When barium aluminum niobate [Fm$\bar{3}$m, no. 225] is calculated with DFT (r2SCAN), the electronic permittivity by r2SCAN is 4.53. We ran DFT (r2SCAN) on cubic SrVO3 [Pm-3m] and found that its root-mean-square Fermi velocity is 4.14 10⁵ m/s, its plasma frequency along a is 3.27 eV, its plasma frequency along b is 3.27 eV and its plasma frequency along c is 3.27 eV. We ran DFT (r2SCAN) on ZrSnO4 [Cmmm] and found that its density is 6.06 g/cm³, its energy above competing phases is 38 meV/atom and its cohesive energy is 6.15 eV/atom. We ran DFT (r2SCAN) on Ni$_4$H$_3$ [Cmmm, no. 65] (remark: the magnetic order is undecided) and found that its net moment is 0.00 μB per atom. We ran DFT (r2SCAN) on Rh$_2$PrSbN [Cmcm, no. 63] (remark: 4f moments left out) and found that its net moment is 0.00 μB per atom. We ran DFT (r2SCAN) on ZnBe$_2$As$_2$ [P$\bar{4}$m2, no. 115] and found that its volume is 16.7 Å³ per atom. When TaZr$_6$N$_7$ [R$\bar{3}$, no. 148] is calculated with r2SCAN with the coupling to phonons, the Sommerfeld coefficient γ in r2SCAN is 23.53 mJ/(mol K²). When AlLu$_2$SbSiB$_2$O$_{12}$ [R3, no. 146] (temperature: 300) is calculated with Boltzmann equation in PET-MAD, on a structure that the potential relaxed and DFT didn't, the share of the lattice thermal conductivity that is tunnelling between modes at 300 K by the Boltzmann equation in a learned potential is 4.05 %, the share of the heat-carrying phonons' scattering that is by four-phonon collisions at 300 K by the Boltzmann equation in a learned potential is 2.3 %, the free path beyond which half of the heat is carried at 300 K by the Boltzmann equation in a learned potential is 61.4 nm, the lattice thermal conductivity along a at 300 K by the Boltzmann equation in a learned potential is 7.78 W/(m K), the lattice thermal conductivity along b at 300 K by the Boltzmann equation in a learned potential is 7.78 W/(m K) and the lattice thermal conductivity along c at 300 K by the Boltzmann equation in a learned potential is 6.55 W/(m K). When ordered AuIn$_{0.5}$Al$_{0.5}$Te$_2$ [I222, no. 23] (temperature: 600, bands: hse06, carriers: holes, doping: 19) is calculated with perturbation theory (r2SCAN), the electronic permittivity, as AMSET was given it is 8.0. We ran Boltzmann equation in r2SCAN on alpha-cristobalite silicon(IV) oxide [P4$_1$2$_1$2, no. 92] (temperature: 600) and found that its mean width of the phonons, as a share of their frequency, at 600 K by the Boltzmann equation in r2SCAN is 11.50 %. When Al$_2$KGeAs [P6$_3$mc, no. 186] is calculated with hybrid DFT (HSE06), the theoretical least direct gap is 0.73 eV. We ran Boltzmann equation in r2SCAN on Ga$_2$CuAgO$_4$ [P$\bar{6}$m2, no. 187] and found that its share of the lattice thermal conductivity that is tunnelling between modes at 300 K by the Boltzmann equation in r2SCAN is 1.00 %, its ratio of the best direction's lattice thermal conductivity to the worst's at 300 K by the Boltzmann equation in r2SCAN is 1.41, its lattice thermal conductivity in its worst direction at 300 K by the Boltzmann equation in r2SCAN is 19.59 W/(m K), its mean width of the phonons, as a share of their frequency, at 300 K by the Boltzmann equation in r2SCAN is 1.50 % and its mean lattice thermal conductivity in r2SCAN at 300 K is 22.3 W/(m K). When TaZr$_3$LiN$_6$ [Ia$\bar{3}$, no. 206] is calculated with DFT (r2SCAN), the bulk modulus is 218 GPa. When W$_2$Si$_3$As$_3$SeS$_3$ [P$\bar{6}$, no. 174] is calculated with r2SCAN+rVV10, the energy of formation is -0.46 eV per atom. We ran DFT (r2SCAN) on magnesium hafnate [R3c, no. 161] and found that its volume is 11.4 Å³ per atom. We ran r2SCAN+U on Cr$_{12}$Ni$_8$Tl$_3$Cs$_5$O$_{48}$ [R3, no. 146] (temperature: 300) and found that its share of the heat-carrying phonons' scattering that is by four-phonon collisions at 300 K by the Boltzmann equation in r2SCAN+U is 27.7 % and its free path beyond which half of the heat is carried at 300 K by the Boltzmann equation in r2SCAN+U is 2.6 nm.